Computed values

compound; space group; system; theory; remark; result
monoclinic (P21/c) Hf0.5Zr0.5O2 with Y on 6.25% of cation sites and H on 3.12% of anion sites; -; 0 GPa, Hf15Zr15Y2O62H2 quasirandom supercell, single configuration; HSE06 on r2SCAN+rVV10 geometries; not checked against measurements; calculated bandgap energy (counting any defect levels) 5.48 eV
the reaction Ir(CH2CHCH2)(CO)3* → Ir(CO)3* + CH2CHCH2* on Ir(211) precovered with 2.2 CH2CHCH2 per nm²; -; 1.82 nm² cell; harmonic transition-state theory on rev-vdW-DF2; "this method missed its lab check on clean surfaces' barriers; only an estimate, as no saddle converged; may be too fast, as any rise to the separated fragments isn't counted"; log₁₀ of the reaction probability per gas-surface collision at 300 °C, without blocking by the layer 0.0
zinc blende Al0.67Sc0.33N with As on 8.33% of the anion sites; -; stress-free, one quasi-random Al32Sc16N44As4 cell; r²SCAN; not checked against measurements; a-axis lattice constant 4.630 Å
the gas-phase oxidative addition Ru(CH2CHCH2)2 + CH4 → RuH(CH2CHCH2)2(CH3); -; -; CCSD(T)//ωB97X-D3(BJ); "the same calculation in ωB97M-V missed its lab check on transition metals' reaction enthalpies; a species has a lower, rearranged form"; ΔHr(T = 298 K) -15.4 kJ mol⁻¹
amorphous phase of In-Ga-Zn-O with 2:1:1 cation stoichiometry; -; "In atom (bonded to 6 O; 2.50 Å from the defect) at interstitial H (charge +1; as a hydroxyl; nearest metals In at 2.5 Å, In at 2.5 Å, Ga at 2.5 Å, Ga at 2.5 Å and In at 2.9 Å)"; HSE06 on r2SCAN geometries; "such values missed their lab check, which had only other elements; a learned potential made the glass"; ¹¹⁵In quadrupolar coupling constant C_Q 317 MHz
wurtzite GaN; P63mc; Pd on Ga's site, charge +1, spin 1, about C3v symmetry, nucleus: N with 4 Ga at 1.93 to 1.95 Å, 4.92 Å from the atom with the most spin, mean of 6 alike; r2SCAN on HSE06 geometries; -; "¹⁴N nuclear quadrupole coupling constant 0.11 MHz; ∫(ρ↑ − ρ↓) dV over the atom's Voronoi cell 0.024 electrons"
(101) surface of α-cristobalite SiO2 with 4.9 Q³ silanols per nm²; -; "reaction O-Ge(OEt)3* + NH3 → O-Ge(NH2)(OEt)2* + EtOH (co-reactant's ligand exchange; following O-H* + Ge(OEt)4 → O-Ge(OEt)3* + EtOH; the grafted Ge is bonded to one O of the surface), in-plane supercell area of 1.63 nm²"; HSE06-D3(BJ)//r2SCAN+rVV10; not checked against measurements; "energy change on reactant adsorption (adsorbed minus separated) -0.74 eV; reaction energy from separated reactants to separated products 0.44 eV; reaction energy from separated reactants to separated products at the most favorable site found 0.20 eV; relative energy of the adsorbed product state before desorption (separated reactants = 0) -0.38 eV; desorption energy of the gas-phase product 0.82 eV"
boundary diffusion of the substitutional-Mo/Al-site-vacancy pair along the Σ3 (111) symmetric tilt boundary with [1-10] tilt axis in CsCl-type IrAl; -; -; r²SCAN; not checked against measurements; "migration energy along [1-10] 2.14 eV; migration energy along [11-2] 2.14 eV"
hafnium zirconium oxide HfZrO4; Pc; nearest-neighbor F_O–Y_Zr pair, polar orthorhombic phase, Hf and Zr in alternate (001) planes, charge +1, spin 1/2, on the O site with 1 Hf and 2 Zr at a mean 2.11 Å, about C1 symmetry, nucleus: O with 2 Hf at 2.12 to 2.17 Å, 1 Y at 2.37 Å and 1 O at 2.39 Å, with the most spin; PBEsol on HSE06 geometries; a lower, rearranged state exists; "isotropic ¹⁷O hyperfine constant A_iso -25.1 MHz; electron–nuclear dipolar coupling constant T for ¹⁷O (A∥ = A_iso + 2T) -71.4 MHz; ¹⁷O quadrupolar coupling constant CQ -7.07 MHz; ∫(ρ↑ − ρ↓) dV over the atom's Voronoi cell 0.472 electrons"
atomic H adsorbed on Mo(321) precovered with 6.3 Br per nm²; -; 1.11 nm² cell; rev-vdW-DF2; -; "net Bader charge of the adsorbate -0.42 e; change in surface work function after adsorption -0.01 eV; maximum harmonic vibrational wavenumber of the adsorbate 1136 cm^-1"
HCOOH(ad) on a Ru(0001) slab preloaded with 2.5 acac ligands per nm²; -; 1.59 nm² cell, acac: acetylacetonate; rev-vdW-DF2; -; "d_min(O–Ru), adsorbate O to surface Ru 2.03 Å; d_min(C–Ru), adsorbate C to surface Ru 2.19 Å; longest O-C bond length in the adsorbate 1.49 Å; C–H bond length in the adsorbate 1.11 Å; O–H bond length in the adsorbate 1.00 Å"
the reaction CH2CCH* → CHCCH* + H* on N/Ti-terminated TiN(100); -; -; rev-vdW-DF2; not checked against measurements; reaction energy at infinite separation of the adsorbed species 1.33 eV
monoclinic HfO2; -; nearest-neighbor Ti_Hf–F_i pair, charge -1, atom: O with 3 Hf at 2.10 to 2.19 Å and 1 Ti at 2.49 Å, 2.5 Å from the defect; HSE06 ΔSCF on r2SCAN geometries; such values missed their lab check; "O 1s XPS chemical shift vs. the equivalent site in the defect-free crystal -0.57 eV; O 1s core-level binding energy shift relative to the average over O sites in the perfect crystal -0.31 eV"
interstitial H in amorphous In-Ga oxide (In:Ga = 3:1); -; 180-atom sample no. 4, Fermi level at the conduction band minimum, against ½H2; DD-PBE0; "a learned potential made the glass; not checked against measurements; corrected for the glass's own relaxation"; minimum formation energy among the sites for charge +1 -0.94 eV
monoclinic-phase (001) HfO2 on top of a-SiO2; -; "Hf atom (bonded to 5 O at 1.96 to 2.17 Å; 6.1 Å from the defect's centre; 1.2 Å into the monoclinic HfO2 from the interface) at an O vacancy with added 2 H (charge +4; 0.5 Å into the amorphous SiO2 from the interface) in a stack"; r2SCAN ΔSCF on HSE06 geometries; "atoms' shifts narrowly missed their lab check; one small model of the interface; atoms move off their sites; the passivant doesn't stay bonded at the defect; a final state kept from drawing electrons into an empty level; the frozen core made Hf's shifts 21% too large in test molecules"; EB(Hf 4f, with defect) − EB(Hf 4f, same atom without defect) 0.99 eV
reaction Zr(CH3CH(CH2)CH3)CpCl2* → ZrCpCl2* + CH3CH(CH2)CH3* on Al-terminated D023-ZrAl3(110); -; -; r2SCAN+rVV10//rev-vdW-DF2; "the same calculation in rev-vdW-DF2 missed its lab check; the barrier may be too low, as DFT didn't follow the whole path"; forward barrier Ea,fwd, referenced to the adsorbed reactant 0.12 eV
aqueous cleavage of the Si-Si bond of SiF3-SiH2CH3 (a cluster model of carbon-doped silicon) by water; -; in neat water with 3 additional explicit waters, associative route; ωB97M-V/C-PCM//B3LYP-D4; "this method missed its lab check; a structure keeps a stray imaginary mode"; Gibbs free energy change from the separated reactants to the product complex at 25 °C -83.7 kJ mol⁻¹
unpassivated NiO(100) surface; -; reaction NiCl2(NH3)* + 2 H* (on O) → Ni vacancy holding 2 H + NiCl2(NH3)(g) at a top Ni atom (originally bonded to 5 O), surface area of 1.38 nm² per cell; HSE06-D3(BJ)//r2SCAN+rVV10; not checked against measurements; desorption energy of the etching product 2.97 eV
BH2OC(CH3)(CHC(CH3)(O))* → acac* + BH2* on Rh(211); -; acac: acetylacetonate; rev-vdW-DF2; "this method missed its lab check; a lower, chelated state may have been missed"; forward barrier Ea,fwd, referenced to the adsorbed reactant 0.86 eV
wurtzite AlN; -; nearest-neighbor Ti_Al–Zr_Al pair, charge +1, spin 1/2, about Cs symmetry, nucleus: Zr with 5 N at 2.03 to 2.87 Å, part of the defect, 3.12 Å from the atom with the most spin; HSE; -; "∫(ρ↑ − ρ↓) dV over the atom's Voronoi cell 0.044 electrons; l = 0 projected spin population in the atom's PAW sphere 0.002 electrons; atomic d spin population ρd (PAW sphere) 0.029 electrons"
clean Si(001)-2×1; -; "band of the rock of GeH3 bonded to Si (mixed with the motion of the slab's own bonds; 2 modes per cell) at the reacting site after the step GeH4(g) → GeH3* + H* (at the two atoms of one dimer (bare Si and bare Si)), 2.4 nm² cell"; r2SCAN+rVV10; "not checked against measurements; the product may have lower forms"; IIR per cell (E ⊥ surface) 1.1 km/mol
gas-phase ion-pair formation e⁻ + Y(NEtMe)2(OH) → Y(NEtMe)2⁺ (rearranged) + OH⁻ + e⁻; -; -; PBE0-D3(BJ)//ωB97X-D3(BJ); not checked against measurements; thermodynamic threshold energy at 0 K 8.47 eV
In substituting for Hf near the a-HfO2/a-InGaZnO4 interface; -; a-HfO2, 0.4 Å from interface 1, 6-fold O-coordinated site, EF = VBM of a-InGaZnO4, μ referenced to tetragonal In and hcp Hf; r²SCAN; "one site in one model; includes a wider rearrangement of the stack; not converged with the cell's size; not checked against measurements"; formation energy for a defect charge of +1 6.53 eV
In-for-As substitution near the interface of HfO2 with In-terminated InAs(001); -; 5.0 Å into the InAs from interface 2, the lower cation-terminated (001) face of InAs against HfO2, at a site bonded to 4 In; HSE; "one site in one model; a metastable level; includes a wider rearrangement of the stack; its depth differs with its charge; this method missed its lab check; includes rebonding"; "vertical transition level relative to the valence band maximum of InAs, q = +4 → +3 0.55 eV; structural relaxation energy after vertical charging, q = +4 to q = +3 0.47 eV; vertical transition level relative to the valence band maximum of InAs, q = +3 → +4 -0.39 eV; structural relaxation energy after vertical charging, q = +3 to q = +4 0.47 eV; mass-weighted structural difference between the equilibrium geometries in charge states +4 and +3 7.6 amu^½ Å"
4H-SiC; -; Cl incorporated on the C sublattice complexed with vanadium incorporated on the Si sublattice, ground-state structure at each charge state q; r²SCAN; not checked against measurements; "relaxation volume at charge +2, Fermi level at the top of the valence band 13.8 Å3; defect relaxation volume in charge state +2 at EF = E_CBM 14.5 Å3; gradient of formation energy against tensile biaxial strain, (001) plane, charge +2, p-type limit (EF at VBM) -534 meV/%; dE_f/dε (uniaxial stress ∥ [100], tensile ε > 0, q = +2, EF = E_VBM) -213 meV/%"
(01-12) surface of α-AlF3 at its hexacoordinate site; -; reaction Al* + 3 F* + 3 H2(g) → Al vacancy + AlH3(g) + 3 HF(g) at a top Al atom (originally bonded to 6 F), surface area of 1.92 nm² per cell; r2SCAN+rVV10; this method missed its lab check on which materials etch; energy of the overall reaction per atom removed 11.10 eV
unsupported (001) nanosheet comprising 6 cationic layers of m-ZrO2 (P21/c); -; 2×1 cell, bare, 1 Nb on Zr sites and 1 N on O sites per 54 Å² cell, dopants in the second cation layer; r2SCAN on r2SCAN+rVV10 geometries; the same calculation in r2SCAN+rVV10 missed its lab check; segregation energy from the film center, negative if favorable -0.192 eV per Nb
adsorbed N monomer on ML 1T-PtS2; -; -; GGA-PBEsol; "the same calculation in r2SCAN+rVV10 missed its lab check on barriers; the adatom is metastable, as it's lower once it enters or rearranges the surface; it may sink or react before it hops"; minimum activation energy for surface diffusion by hopping 1.570 eV
Ge–Ge bond cleavage by water in the Ge cluster model Ge(OH)F2-GeH3 in the aqueous phase; -; 3 additional explicit water molecules, pure water, direct pathway without an adduct, not the lowest path found; ωB97M-V/C-PCM//B3LYP-D4; "this method missed its lab check; ωB97M-V's barriers for Ge and SiGe are far above those from measured etch rates"; Gibbs free energy of activation ΔG‡ at 25 °C for the greatest climb from the reactants or any previously reached minimum 180.2 kJ mol⁻¹
hydroxylated wurtzite ZnO(0001), with 5.6 bridging OH per nm²; -; N atom (bonded to 2 C, and to Zn of the surface) of intact adsorbed pyridine, coverage 0.92 per nm²; r2SCAN ΔSCF on r2SCAN+rVV10 geometries; "the slab has an unscreened polarization field; the slab's own field lowers the top's lines by roughly 0.2 eV against the substrate's; a bond of the surface opens; less sure, as electrons probably drifted into a level that the hole pulls down"; N 1s BE (vs. E_vac of the adsorbate-free surface, one-point calibration to experiment) 403.55 eV
amorphous Ga2O3; -; "Ga atom (neighbours O at 1.87, 1.88 and 1.90 Å; nearest metal Ga at 2.99 Å; 3.79 Å from the defect) with the most spin in its sphere at an O vacancy holding one H (charge 0; as H on metal; the missing O was bonded to 3 Ga; nearest metals Ga at 2.0 Å, Ga at 2.1 Å, Ga at 2.1 Å, Ga at 3.0 Å and Ga at 3.2 Å)"; LAK on r2SCAN geometries; "a learned potential made the glass; this form is never the stable one in HSE06"; "site-projected s spin magnetisation (PAW sphere) 0.181 electrons; p-orbital spin population in the atom's PAW sphere 0.127 electrons; nd↑ − nd↓ in the atom's PAW sphere 0.001 electrons"
added boron atom in amorphous Ti60Ni40; -; in one cell, at the highest saddle of the easiest endless path, with nearby atoms Ni 1.90, Ni 1.92, Ti 2.19, Ti 2.31, Ti 2.40, Ti 2.41 Å away; r²SCAN; a learned potential made the glass; "Bader charge on B -0.89 e; approximate partial volume of B 6.4 Å3; ΔM on B incorporation -0.54 μ_B; greatest distance moved by a host atom (one of the nickel atoms) 0.71 Å"